DFT results

OSG network (SiCOH) of composition Si32C16O48H32 whose bridging units are 25% CH2, one H2O molecule, static geometry at the minimum-energy site of one simulation cell, centre 2.26 Å from the closest atom of the guest-free glass, closest contact H···O = 1.95 Å | r2SCAN+rVV10 (remark: the glass is a bond-switching model) | harmonic wavenumber of the guest with the glass held still (7th highest mode) 200 cm-1 | harmonic wavenumber of the guest with the glass held still (8th highest mode) 130 cm-1 | harmonic wavenumber of the guest with the glass held still (9th highest mode) 70 cm-1
methyl-terminated OSG (SiCOH) with Me/Si ≈ 0.67 (Si27C18O45H54 cell), one Kr atom, static geometry at the minimum-energy site of one simulation cell, centre 3.12 Å from the closest atom of the guest-free glass, closest contact Kr···H = 3.15 Å | r2SCAN+rVV10 (remark: the glass is a bond-switching model) | harmonic wavenumber of the guest with the glass held still (highest mode) 30 cm-1 | harmonic wavenumber of the guest with the glass held still (2nd highest mode) 30 cm-1 | harmonic wavenumber of the guest with the glass held still (3rd highest mode) 20 cm-1
densified glassy SiO2, one CH4 molecule, static geometry at the minimum-energy site of one simulation cell, centre 2.84 Å from the closest atom of the guest-free glass, closest contact H···O = 2.25 Å | r2SCAN+rVV10 (remark: the glass is a bond-switching model) | harmonic wavenumber of the guest with the glass held still (7th highest mode) 1330 cm-1 | harmonic wavenumber of the guest with the glass held still (8th highest mode) 1330 cm-1 | harmonic wavenumber of the guest with the glass held still (9th highest mode) 1320 cm-1 | harmonic wavenumber of the guest with the glass held still (10th highest mode) 370 cm-1 | harmonic wavenumber of the guest with the glass held still (11th highest mode) 350 cm-1 | harmonic wavenumber of the guest with the glass held still (12th highest mode) 280 cm-1
amorphous carbon hydrogenated to 36 at.% H (model composition C96H54), one CH4 molecule, at rest in the deepest energy well of a single cell, centered 2.25 Å from the closest atom of the undisturbed matrix, with a closest H–H contact of 1.80 Å | r2SCAN+rVV10 (remark: the glass is a bond-switching model) | harmonic wavenumber of the guest with the glass held still (highest mode) 3180 cm-1 | harmonic wavenumber of the guest with the glass held still (2nd highest mode) 3150 cm-1 | harmonic wavenumber of the guest with the glass held still (3rd highest mode) 3120 cm-1 | harmonic wavenumber of the guest with the glass held still (4th highest mode) 3010 cm-1 | harmonic wavenumber of the guest with the glass held still (5th highest mode) 1540 cm-1 | harmonic wavenumber of the guest with the glass held still (6th highest mode) 1540 cm-1
B/P co-doped amorphous silica (3 B and 2 P per 14 Si, Si28B6P4O75 supercell), one H2O molecule, static geometry at the minimum-energy site of one simulation cell, centre 1.93 Å from the closest atom of the guest-free glass, closest contact H···O = 1.44 Å | r2SCAN+rVV10 (remark: the glass is a bond-switching model) | harmonic wavenumber of the guest with the glass held still (highest mode) 3020 cm-1 | harmonic wavenumber of the guest with the glass held still (2nd highest mode) 2720 cm-1 | harmonic wavenumber of the guest with the glass held still (3rd highest mode) 1630 cm-1 | harmonic wavenumber of the guest with the glass held still (4th highest mode) 1190 cm-1 | harmonic wavenumber of the guest with the glass held still (5th highest mode) 1020 cm-1 | harmonic wavenumber of the guest with the glass held still (6th highest mode) 670 cm-1
amorphous-phase Al2SiO5, one H2O molecule, saddle-point configuration at one model cell's migration bottleneck, inside a ring containing 4 Al, 2 Si and 6 O, centre 1.54 Å from the nearest atom of the guest-free glass, minimum guest–host distance 1.48 Å (H–O) | r2SCAN+rVV10 (remark: a learned potential made the glass; bonds of the glass change; for the intact gas, which may also react with the glass; a lower path may be missing) | harmonic wavenumber of the guest with the glass held still (7th highest mode) 530 cm-1 | harmonic wavenumber of the guest with the glass held still (8th highest mode) 380 cm-1
hydrogenated amorphous silicon nitride (SiN:H) with 20% H (modelled as Si44N62H26), one NO molecule, at one cell's lowest site, centred 2.97 Å from the nearest atom of the undisturbed glass, closest contact N to H 2.44 Å, at rest | r2SCAN+rVV10 (remark: the glass is a bond-switching model; the search can miss sites where the gas takes an electron or reacts; a lower site may be missing) | harmonic wavenumber of the guest with the glass held still (highest mode) 1970 cm-1 | harmonic wavenumber of the guest with the glass held still (2nd highest mode) 120 cm-1 | harmonic wavenumber of the guest with the glass held still (3rd highest mode) 60 cm-1 | harmonic wavenumber of the guest with the glass held still (4th highest mode) 50 cm-1 | harmonic wavenumber of the guest with the glass held still (5th highest mode) 40 cm-1 | harmonic wavenumber of the guest with the glass held still (6th highest mode) 30 cm-1
FSG (SiOF) with 7 at.% F (modeled as Si36F8O68), one Ar atom, at the TS, bottleneck of one cell, d(center–nearest atom) = 2.44 Å in the unperturbed host, guest–host d_min = 2.76 Å for Ar···F | r2SCAN+rVV10 (remark: the glass is a bond-switching model) | harmonic wavenumber of the guest with the glass held still (highest mode) 180 cm-1 | harmonic wavenumber of the guest with the glass held still (2nd highest mode) 130 cm-1
amorphous hydrogenated silicon with 10 at.% hydrogen content (simulated as H12Si108), one Ne atom, at the TS in the bottleneck ring (8 Si) of one supercell, centered 1.15 Å from the nearest atom of the undistorted network, nearest contact 2.02 Å (Ne–H) | r2SCAN+rVV10 (remark: a learned potential made the glass; the top is approximate, as no saddle converged) | harmonic wavenumber of the guest with the glass held still (highest mode) 360 cm-1 | harmonic wavenumber of the guest with the glass held still (2nd highest mode) 250 cm-1
amorphous-phase Si4O5N2, one CH4 molecule, static geometry at the minimum-energy site of one simulation cell, centre 2.84 Å from the closest atom of the guest-free glass, closest contact H···O = 2.54 Å | r2SCAN+rVV10 (remark: a learned potential made the glass) | harmonic wavenumber of the guest with the glass held still (highest mode) 3190 cm-1 | harmonic wavenumber of the guest with the glass held still (2nd highest mode) 3160 cm-1 | harmonic wavenumber of the guest with the glass held still (3rd highest mode) 3150 cm-1 | harmonic wavenumber of the guest with the glass held still (4th highest mode) 3030 cm-1 | harmonic wavenumber of the guest with the glass held still (5th highest mode) 1550 cm-1 | harmonic wavenumber of the guest with the glass held still (6th highest mode) 1530 cm-1
Si40O40N18C10H14 model of amorphous SiOCN with 11 at.% hydrogen, one CH4 molecule, saddle-point configuration at one model cell's migration bottleneck, inside a ring containing 7 Si, 2 N and 5 O, centre 1.83 Å from the nearest atom of the guest-free glass, minimum guest–host distance 1.96 Å (H–O) | r2SCAN+rVV10 (remark: the glass is a bond-switching model) | harmonic wavenumber of the guest with the glass held still (highest mode) 3300 cm-1 | harmonic wavenumber of the guest with the glass held still (2nd highest mode) 3210 cm-1 | harmonic wavenumber of the guest with the glass held still (3rd highest mode) 3200 cm-1 | harmonic wavenumber of the guest with the glass held still (4th highest mode) 3070 cm-1 | harmonic wavenumber of the guest with the glass held still (5th highest mode) 1600 cm-1 | harmonic wavenumber of the guest with the glass held still (6th highest mode) 1570 cm-1
hydrogen-free a-SiOC containing 9 at.% carbon (Si42C10O64 cell), one CO molecule, static geometry at the minimum-energy site of one simulation cell, centre 3.07 Å from the closest atom of the guest-free glass, closest contact C···O = 2.94 Å | r2SCAN+rVV10 (remark: the glass is a bond-switching model; for the intact gas, which may also react with the glass) | harmonic wavenumber of the guest with the glass held still (highest mode) 2180 cm-1 | harmonic wavenumber of the guest with the glass held still (2nd highest mode) 160 cm-1 | harmonic wavenumber of the guest with the glass held still (3rd highest mode) 130 cm-1 | harmonic wavenumber of the guest with the glass held still (4th highest mode) 90 cm-1 | harmonic wavenumber of the guest with the glass held still (5th highest mode) 80 cm-1 | harmonic wavenumber of the guest with the glass held still (6th highest mode) 40 cm-1